clean Rh(111) surface, O atom (bonded to C, and to Rh of the surface; one of 3 alike) of intact adsorbed dicobalt hexacarbonyl tert-butylacetylene, adsorbed at a surface density of 1.01 × 10¹⁴ per cm²; PBEsol ΔSCF on r²SCAN+rVV10 geometries (remark: not checked against measurements; at best metastable, as a reacted form is lower); core-level O 1s binding-energy shift (relative to O bonded to C in gaseous CCTBA, after adding the adsorbate-free surface's work function): -3.30 eV
a-InGaZnO₄ model prepared by cooling at 3 K/ps, O atom (neighbours In at 2.06 Å (which has 5 O), In at 2.12 Å (5 O), In at 2.20 Å (6 O); 2.49 Å from the defect) at interstitial H (charge -1; as H on metal; nearest metals Zn at 1.7 Å, In at 1.8 Å, In at 2.8 Å, Ga at 3.3 Å and Zn at 3.5 Å); LAK ΔSCF on r²SCAN geometries (remark: not checked against measurements; a learned potential made the glass; usually not the lowest form at this charge; without the cell's charged background, about 0.2 eV higher per unit of positive charge); core-level O 1s binding-energy shift (relative to its element's mean in the defect-free film): -0.19 eV
clean MgO(100), O atom (bonded to H and O, and to Mg of the surface; donating an H bond to O; one of 2 alike) of intact adsorbed H2O2, adsorbed at a surface density of 0.71 × 10¹⁴ per cm²; PBEsol ΔSCF on r²SCAN+rVV10 geometries (remark: not checked against measurements; less sure, as electrons probably drifted into a level that the hole pulls down); core-level O 1s binding-energy shift (relative to O bonded to H and O in gaseous H2O2): -3.26 eV
amorphous In-Ga-Zn oxide (In:Ga:Zn = 10:1:1), O atom (neighbours Zn at 2.02 Å (which has 5 O), In at 2.12 Å (5 O), In at 2.19 Å (6 O), In at 2.23 Å (6 O); 2.54 Å from the defect) at an O vacancy (charge 0; the missing O was bonded to 4 In; nearest metals In at 1.7 Å, In at 2.3 Å, In at 2.6 Å, In at 2.7 Å and Ga at 3.4 Å); LAK ΔSCF on r²SCAN geometries (remark: not checked against measurements; a learned potential made the glass; it may ionize in a larger cell); core-level O 1s binding-energy shift (relative to its element's mean in the defect-free film): -0.39 eV
SiO2 on Si(001) (model 2), O atom (bonded to 2 Si at 1.62 to 1.67 Å with an angle of 119°; 1.4 Å from the defect's centre; 1.3 Å into the Si from the interface) at a regular Si-Si bond with added H and NH2 (charge 0; 0.4 Å into the Si from the interface) in a stack; PBEsol ΔSCF on HSE06 geometries (remark: atoms' shifts narrowly missed their lab check; one small model of the interface); core-level O 1s binding-energy shift (relative to the same atom without the defect): -0.16 eV; initial-state part of the O 1s shift (relative to the same atom without the defect): -0.24 eV; final-state (screening) part of the O 1s shift (relative to the same atom without the defect): 0.08 eV
ordered Hf₀.₅Zr₀.₅O₂ (Pc), Mg substitutional on Hf neighboring H at an interstitial site, polar orthorhombic phase, Hf and Zr in alternate (001) planes, charge -1, atom: O with 2 Zr at 2.08 to 2.21 Å, 1 Hf at 2.16 Å and 1 Mg at 2.16 Å, 2.2 Å from the defect; PBEsol ΔSCF on r²SCAN geometries (remark: such values missed their lab check); core-level O 1s binding-energy shift (relative to the same site in the perfect crystal): -0.57 eV; core-level O 1s binding-energy shift (relative to the mean over O's sites in the perfect crystal): -0.34 eV
clean RuAl(110), O atom (in C5CrO5; bonded to C and Cr) of reacted Cr(CO)6 (split into C5CrO5 (on Al and Ru) and CO (on Al and Ru)), adsorbed at a surface density of 1.00 × 10¹⁴ per cm²; r²SCAN ΔSCF on r²SCAN+rVV10 geometries (remark: not checked against measurements; other products may be lower); core-level O 1s binding-energy shift (relative to O bonded to C in gaseous Cr(CO)6, after adding the adsorbate-free surface's work function): -4.21 eV; initial-state part of the O 1s shift (relative to O bonded to C in gaseous Cr(CO)6, after adding the adsorbate-free surface's work function): -1.23 eV; final-state (screening) part of the O 1s shift (relative to O bonded to C in gaseous Cr(CO)6, after adding the adsorbate-free surface's work function): -2.98 eV
β-Si₃N₄(0001) (6.0 NH₂/nm², 6.0 NH/nm²), O atom (in C5H7O2, which has no bond to the surface; bonded to C; accepting 3 H bonds from N; one of 2 alike) of reacted acetylacetone (enol) (split into C5H7O2 (with no bond to the surface) and H (on N)), adsorbed at a surface density of 0.67 × 10¹⁴ per cm²; HSE06 ΔSCF on r²SCAN+rVV10 geometries (remark: not checked against measurements; other products may be lower); core-level O 1s binding-energy shift (relative to O bonded to C in gaseous Hacac): -2.69 eV
amorphous HfO2 and amorphous SiO2 between TiN(001) electrodes with 1.7 more O per nm², added O atom (bonded to 1 Ti at 2.02 Å and 2 Hf at 2.08 to 2.09 Å; 2.0 Å into the amorphous HfO2 from the electrode's outer plane) at interstitial O (2.0 Å into the amorphous HfO2 from the electrode's outer plane) in a stack; PBEsol ΔSCF on r²SCAN geometries (remark: atoms' shifts narrowly missed their lab check; one small model of the interface; includes a wider rearrangement of the stack; atoms move off their sites; the shift's zero is unsure by a few tenths of an eV); core-level O 1s binding-energy shift (relative to the mean line 3 to 5.5 Å from the metal in the amorphous HfO2 without the defect): -0.72 eV; initial-state part of the O 1s shift (relative to the mean line 3 to 5.5 Å from the metal in the amorphous HfO2 without the defect): -0.38 eV; final-state (screening) part of the O 1s shift (relative to the mean line 3 to 5.5 Å from the metal in the amorphous HfO2 without the defect): -0.34 eV
amorphous 1:1:4 indium-gallium-zinc oxide, O atom (neighbours Zn at 1.94 Å (which has 5 O), Zn at 2.02 Å (4 O), In at 2.08 Å (5 O), Zn at 2.19 Å (4 O); 2.21 Å from the defect) at an O vacancy holding one H (charge -1; as H on metal; the missing O was bonded to 1 In and 3 Zn; nearest metals Ga at 1.5 Å, In at 1.8 Å, Zn at 2.5 Å, Zn at 2.6 Å and Zn at 3.3 Å); r²SCAN ΔSCF (remark: not checked against measurements; a learned potential made the glass; metals trap two of the electrons, and in HSE06 such forms are almost never as stable as charge +1; without the cell's charged background, about 0.2 eV higher per unit of positive charge); core-level O 1s binding-energy shift (relative to its element's mean in the defect-free film): -1.39 eV
a-GaZnO (Ga:Zn = 5:1), O atom (of those within 4 Å) whose 1s level changes most at an O vacancy holding one H (charge +1); r²SCAN ΔSCF (remark: not checked against measurements; a learned potential made the glass; without the cell's charged background, about 0.2 eV higher per unit of positive charge; some sites include a lasting rearrangement of the glass); core-level O 1s binding-energy shift (relative to its element's mean in the defect-free film, mean over 6 sites): 0.02 eV; core-level O 1s binding-energy shift (relative to its element's mean in the defect-free film, lowest of 6 sites): -0.77 eV; core-level O 1s binding-energy shift (relative to its element's mean in the defect-free film, highest of 6 sites): 1.08 eV
bare anatase TiO2(101), O atom (bonded to C, and to Ti of the surface) of intact adsorbed HCOOH, coverage 0.86 per nm²; r²SCAN ΔSCF on r²SCAN+rVV10 geometries (remark: not checked against measurements); core-level O 1s binding-energy shift (relative to O bonded to C in gaseous HCOOH): -0.59 eV; initial-state part of the O 1s shift (relative to O bonded to C in gaseous HCOOH): 1.26 eV; final-state (screening) part of the O 1s shift (relative to O bonded to C in gaseous HCOOH): -1.85 eV
amorphous 1:3:2 indium-gallium-zinc oxide, O atom (neighbours Ga at 1.94 Å (which has 4 O), Ga at 1.94 Å (4 O), Zn at 2.11 Å (4 O), In at 2.24 Å (5 O); 3.72 Å from the defect) at an O vacancy (charge +2; the missing O was bonded to 2 In, 1 Ga and 1 Zn; nearest metals Ga at 2.1 Å, In at 2.3 Å, Zn at 2.5 Å, In at 2.7 Å and Ga at 3.6 Å); HSE06 ΔSCF on r²SCAN geometries (remark: not checked against measurements; a learned potential made the glass; includes a lasting rearrangement of the glass; without the cell's charged background, about 0.2 eV higher per unit of positive charge); core-level O 1s binding-energy shift (relative to its element's mean in the defect-free film): 0.87 eV
bare h-La₂O₃(0001), surface O atom (bonded to 4 La; 0.7 Å below the adsorbate-free surface's top heavy atom) beside reacted MeOH (split into CH3O (on La) and H (on La and O)), adsorbed at a surface density of 0.83 × 10¹⁴ per cm²; PBEsol ΔSCF on r²SCAN+rVV10 geometries (remark: its lab check passed, but had no case like this; the substrate's O line converged slowly; other products may be lower; a little less sure, as it converged slowly); core-level O 1s binding-energy shift (relative to the substrate's own line): -0.04 eV
Ru(0001), with a quarter layer of O in hcp hollows (2×2), O atom (bonded to C, and to Ru of the surface) of intact adsorbed EtCOOH, coverage 0.99 per nm²; r²SCAN ΔSCF on r²SCAN+rVV10 geometries (remark: not checked against measurements); core-level O 1s binding-energy shift (relative to O bonded to C in gaseous EtCOOH, after adding the adsorbate-free surface's work function): -0.71 eV; initial-state part of the O 1s shift (relative to O bonded to C in gaseous EtCOOH, after adding the adsorbate-free surface's work function): 2.09 eV; final-state (screening) part of the O 1s shift (relative to O bonded to C in gaseous EtCOOH, after adding the adsorbate-free surface's work function): -2.80 eV
(101)-oriented α-cristobalite SiO₂ with a single-silanol surface concentration of 4.9 × 10¹⁴ cm⁻², O atom (in a molecule with no bond to the surface; bonded to S) of intact adsorbed MeSO3H, adsorbed at a surface density of 0.61 × 10¹⁴ per cm²; PBEsol ΔSCF on r²SCAN+rVV10 geometries (remark: not checked against measurements); core-level O 1s binding-energy shift (relative to O bonded to S in gaseous MeSO3H): -0.63 eV
HfO₂/SiO₂/Si(110), O atom (bonded to 2 Si at 1.61 to 1.67 Å with an angle of 141°; 3.3 Å from the defect's centre; 0.6 Å into the amorphous SiO2 from the Si/SiO2 interface at the channel's lower face) at a Si dangling bond (backed by three Si, a centre of the Pb family) (charge -1; 0.6 Å into the Si from the Si/SiO2 interface at the channel's lower face) in a stack; r²SCAN ΔSCF on HSE06 geometries (remark: atoms' shifts narrowly missed their lab check; one small model of the interface); core-level O 1s binding-energy shift (relative to the same atom without the defect): -0.45 eV
HfO₂ (monoclinic, (001) orientation) on SiO₂ (amorphous), O atom (bonded to 1 Si at 1.65 Å and 2 Hf at 2.11 to 2.44 Å; 1.5 Å from the defect's centre; 0.3 Å into the monoclinic HfO2 from the interface) at an O vacancy (charge +2; 1.8 Å into the monoclinic HfO2 from the interface) in a stack; r²SCAN ΔSCF on HSE06 geometries (remark: atoms' shifts narrowly missed their lab check; one small model of the interface; atoms move off their sites); core-level O 1s binding-energy shift (relative to the same atom without the defect): 1.77 eV
amorphous 1:4:1 indium-gallium-zinc oxide, O atom (of a hydroxyl; neighbours Ga at 1.92 Å (which has 5 O), Ga at 2.02 Å (4 O); H at 0.969 Å; 0.97 Å from the defect) at interstitial H (charge -1; as a hydroxyl; nearest metals Ga at 2.4 Å, Ga at 2.5 Å, Ga at 2.9 Å, In at 3.1 Å and Ga at 3.3 Å); r²SCAN ΔSCF (remark: a learned potential made the glass; metals trap two of the electrons, and in HSE06 such forms are almost never as stable as charge +1; without the cell's charged background, about 0.2 eV higher per unit of positive charge); core-level O 1s binding-energy shift (relative to its element's mean in the defect-free film): 0.54 eV
clean Mo(110) surface, O atom (bonded to H and C, and to Mo of the surface; donating an H bond to O) of intact adsorbed acetylacetone (enol), adsorbed at a surface density of 0.89 × 10¹⁴ per cm²; r²SCAN ΔSCF on r²SCAN+rVV10 geometries (remark: not checked against measurements); core-level O 1s binding-energy shift (relative to O bonded to H and C in gaseous Hacac, after adding the adsorbate-free surface's work function): -1.30 eV; initial-state part of the O 1s shift (relative to O bonded to H and C in gaseous Hacac, after adding the adsorbate-free surface's work function): 1.50 eV; final-state (screening) part of the O 1s shift (relative to O bonded to H and C in gaseous Hacac, after adding the adsorbate-free surface's work function): -2.80 eV
amorphous In-Ga-Zn oxide (In:Ga:Zn = 3:1:2), O atom (of a hydroxyl; neighbours Zn at 2.01 Å (which has 4 O), Ga at 2.04 Å (5 O), Zn at 2.23 Å (5 O); H at 0.987 Å; 0.99 Å from the defect) at interstitial H (charge +1; as a hydroxyl; nearest metals In at 2.5 Å, Zn at 2.5 Å, Zn at 2.5 Å, Ga at 2.7 Å and Ga at 3.0 Å); HSE06 ΔSCF on r²SCAN geometries (remark: a learned potential made the glass; without the cell's charged background, about 0.2 eV higher per unit of positive charge); core-level O 1s binding-energy shift (relative to its element's mean in the defect-free film): 1.35 eV
amorphous In-Ga-Zn oxide (In:Ga:Zn = 2:1:1), O atom (neighbours Ga at 1.88 Å (which has 3 O), Ga at 2.03 Å (5 O), Zn at 2.18 Å (3 O), In at 2.23 Å (5 O); 2.46 Å from the defect) at an O vacancy holding one H (charge -1; as H on metal; the missing O was bonded to 2 Ga and 1 Zn; nearest metals Ga at 1.7 Å, Ga at 1.9 Å, Zn at 2.4 Å, Ga at 2.6 Å and Ga at 3.7 Å); LAK ΔSCF on r²SCAN geometries (remark: not checked against measurements; a learned potential made the glass; the structure isn't a minimum in HSE06; metals trap two of the electrons, and in HSE06 such forms are almost never as stable as charge +1; without the cell's charged background, about 0.2 eV higher per unit of positive charge); core-level O 1s binding-energy shift (relative to its element's mean in the defect-free film): 0.58 eV
amorphous 2:1:2 indium-gallium-zinc oxide, O atom (neighbours Zn at 1.87 Å (which has 4 O), Zn at 1.91 Å (4 O), In at 2.03 Å (5 O); 3.4 Å from the defect) at an O vacancy holding one H (charge -1; as H on metal; the missing O was bonded to 2 In and 2 Zn; nearest metals Zn at 2.0 Å, In at 2.1 Å, In at 2.3 Å, Zn at 2.4 Å and Ga at 2.7 Å); HSE06 ΔSCF on r²SCAN geometries (remark: not checked against measurements; a learned potential made the glass; it may ionize in a larger cell; metals trap two of the electrons, and in HSE06 such forms are almost never as stable as charge +1; without the cell's charged background, about 0.2 eV higher per unit of positive charge); core-level O 1s binding-energy shift (relative to its element's mean in the defect-free film): -0.63 eV
monoclinic ZrO2 (P21/c), interstitial H next to interstitial H, charge 0, atom: O with 3 Zr at 2.04 to 2.19 Å, 1.9 Å from the defect; HSE06 ΔSCF on r²SCAN geometries (remark: such values missed their lab check); core-level O 1s binding-energy shift (relative to the same site in the perfect crystal): -0.13 eV; core-level O 1s binding-energy shift (relative to the mean over O's sites in the perfect crystal): -0.38 eV
amorphous 2:2:1 indium-gallium-zinc oxide, O atom (neighbours Ga at 1.97 Å (which has 5 O), In at 2.17 Å (5 O), In at 2.32 Å (5 O), In at 2.33 Å (5 O)), quenched structure 6, no defects; HSE06 ΔSCF on r²SCAN geometries (remark: not checked against measurements; a learned potential made the glass); core-level O 1s binding-energy shift (relative to its element's mean in the defect-free film): -0.02 eV
a-InZnO (In:Zn = 1:2), O atom (of a hydroxyl; neighbours Zn at 2.07 Å (which has 4 O), In at 2.16 Å (5 O), In at 2.20 Å (6 O); H at 0.966 Å; 0.97 Å from the defect) at interstitial H (charge +1; as a hydroxyl; nearest metals Zn at 2.5 Å, Zn at 2.6 Å, In at 2.6 Å, In at 2.6 Å and Zn at 2.8 Å); r²SCAN ΔSCF (remark: a learned potential made the glass; without the cell's charged background, about 0.2 eV higher per unit of positive charge); core-level O 1s binding-energy shift (relative to its element's mean in the defect-free film): 2.34 eV
amorphous InGaZnO₄ with an amorphous SiO₂ overlayer, O atom (bonded to 2 Ga at 1.84 Å and 1 In at 2.34 Å; 1.7 Å from the defect's centre; 3.9 Å into the amorphous InGaZnO4 from the interface) at a Ga vacancy with added H (charge -2; 2.9 Å into the amorphous InGaZnO4 from the interface) in a stack; r²SCAN ΔSCF on HSE06 geometries (remark: atoms' shifts narrowly missed their lab check; one small model of the interface; includes a wider rearrangement of the stack); core-level O 1s binding-energy shift (relative to the mean line inside the amorphous InGaZnO4 without the defect): -0.38 eV
amorphous Si₃N₄ with an amorphous Al₂O₃ overlayer, O atom (bonded to 3 Al at 1.80 to 1.87 Å; 4.6 Å into the amorphous Al2O3 from the interface) in a stack; r²SCAN ΔSCF on HSE06 geometries (remark: atoms' shifts narrowly missed their lab check; one small model of the interface); core-level O 1s binding-energy shift (relative to the mean line inside the amorphous Al2O3): -0.46 eV
clean W(110) surface, O atom (in CO; bonded to C, and to W of the surface) of the adsorbed product of the step CoCp(CO)2 → Co(C5H5)(CO)* + CO*, adsorbed at a surface density of 0.88 × 10¹⁴ per cm²; PBEsol ΔSCF on r²SCAN+rVV10 geometries (remark: not checked against measurements; the product may have lower forms); core-level O 1s binding-energy shift (relative to O bonded to C in gaseous CoCp(CO)2, after adding the adsorbate-free surface's work function): -3.02 eV
amorphous 4:2:3 indium-gallium-zinc oxide, O atom (neighbours Ga at 1.80 Å (which has 4 O), Zn at 2.08 Å (4 O), In at 2.12 Å (5 O)), quenched structure 6, no defects; HSE06 ΔSCF on r²SCAN geometries (remark: not checked against measurements; a learned potential made the glass); core-level O 1s binding-energy shift (relative to its element's mean in the defect-free film): 0.24 eV
a-GaZnO (Ga:Zn = 1:2), O atom (neighbours Ga at 1.95 Å (which has 4 O), Ga at 1.95 Å (4 O), Ga at 1.97 Å (3 O), Zn at 2.20 Å (4 O); 2.59 Å from the defect) at an O vacancy (charge 0; the missing O was bonded to 2 Ga and 2 Zn; nearest metals Ga at 1.6 Å, Ga at 1.7 Å, Zn at 2.6 Å, Zn at 2.8 Å and Zn at 3.3 Å); LAK ΔSCF on r²SCAN geometries (remark: not checked against measurements; a learned potential made the glass; includes a lasting rearrangement of the glass); core-level O 1s binding-energy shift (relative to its element's mean in the defect-free film): 1.10 eV
Cu2O (Pn-3m), vacancy of Cu next to interstitial H, charge 0, atom: O with 3 Cu at 1.85 Å, 1.3 Å from the defect; PBEsol ΔSCF on r²SCAN geometries (remark: such values missed their lab check); core-level O 1s binding-energy shift (relative to the perfect crystal): -0.69 eV